First-principles data

Crystal & Space group & System & Theory & Result \\
\hline
Rb$_2$Si$_2$Se$_5$ & C2/c & - & r²SCAN & shortest distance from Si to its first shell of neighbours 2.178 Å; longest distance from Si to its first shell of neighbours 2.319 Å \\
β-lead(II) oxide & - & +3.6% biaxial strain in the (100) plane, other dimensions held & r2SCAN+rVV10 & electron effective mass 0.37 electron masses \\